Simulation summary

RPBE//rev-vdW-DF2 predicts that the reaction Ni(CH2CHCH2)(CH2CCH2)* → Ni(CH2CHCH2)* + CH2CCH2* on Ni-terminated δ-Ni2Si(100) (axes b < a < c) (remark: this method puts whole depositions too far uphill) has a reaction energy with each species adsorbed separately of -0.01 eV.
HSE06+D3(BJ) gives the H-decorated O dangling bond at an Hf–O–Hf site near the interface of monolayer WS$_2$ capped with amorphous HfO$_2$ (1.2 Å into the a-HfO$_2$ from interface 1) (remark: one site in one model) a total spin moment in charge state 0 of 0.00 Bohr magnetons.
rev-vdW-DF2//r²SCAN+rVV10 predicts that the reaction [CHO2]* + MoO2Cl2 → Cl* + [CHO2]MoO2Cl at a full inhibitor layer of HCOOH (bound by HCOOH + OH* → CHO2* + H2O; 4.1 per nm²), less one molecule per cell, on a-SiO$_2$ (4.1 OH/nm²) (1.45 nm² surface unit cell) (remark: not checked against measurements; one patch of a glass that a learned potential made; the slab has a lower form) has a saddle-point energy relative to the isolated reactants of 0.81 eV, a surface reaction barrier starting from the adsorbed state of 1.66 eV, a reaction energy before product desorption, relative to the separated reactants of 0.00 eV and a reaction energy including product desorption, relative to the separated reactants of 0.39 eV.
transition-state theory on r²SCAN+rVV10 gives tricarbonyl(trimethylenemethane)ruthenium adsorbed on a full inhibitor layer of (dimethylamino)trimethylsilane (bound by SiMe3(NMe2) + H* → SiC3H9* + C2H7N; 2.5 per nm²) on a-Si$_2$N$_2$O (NH$_2$: 1.7 nm⁻², OH: 3.4 nm⁻², NH: 3.4 nm⁻²) (surface cell area 1.18 nm², p = 10 Pa) (remark: not checked against measurements; one patch of a glass that a learned potential made; the slab has a lower form; with estimated vibrations) a log₁₀ of the equilibrium fractional surface coverage of the undissociated molecule at 250 °C, reactions excluded of -9.8.
HSE06 on r²SCAN geometries gives an O atom (bonded to 2 In and 1 Zn; 2.89 Å from the defect) at interstitial H (charge -1; as H on metal; nearest metals In at 1.8 Å, In at 2.8 Å, Zn at 3.1 Å, Ga at 3.1 Å and Zn at 3.3 Å) in InGaZnO$_4$ quenched into the amorphous state at 270 K ps⁻¹ (remark: such values missed their lab check; a learned potential made the glass; usually not the lowest form at this charge) a ¹⁷O C_Q of 4.78 MHz.
ωB97X-D3(BJ) predicts that gaseous Nb(O)H3⁻ (doublet, anion of: trihydridooxoniobium) has a lowest integrated spin density on a single H atom (Hirshfeld partitioning) of 0.01 and a highest H Hirshfeld spin population of 0.03.
r²SCAN+rVV10//rev-vdW-DF2 predicts that HCl* dissociation into Cl* and H* on CO-covered Rh(111) (CO coverage 7.9 nm⁻²) (1.01 nm² surface supercell) (remark: the same calculation in rev-vdW-DF2 missed its lab check on clean surfaces' barriers; any barrier to entering the layer is left out; the slab's lower magnetic state isn't used) has a transition-state energy relative to the gas-phase reactant of -0.29 eV.
r²SCAN+rVV10 predicts that the band of the symmetric Si-H stretch of SiH2 bonded to two Ge (one mode per cell) at the reacting site after the step SiH2(g) → SiH2* (at the two atoms of one dimer (bare Ge and bare Ge)) on clean Si(001)-2×1 (2.4 nm² cell) (remark: the product may have lower forms) has an ω$_{harm}$ of 2206 cm-1, a band position with Morse anharmonic correction of 2128 cm-1 and a harmonic wavenumber ν̃ of the deuterated analogue (D instead of H) of 1577 cm-1.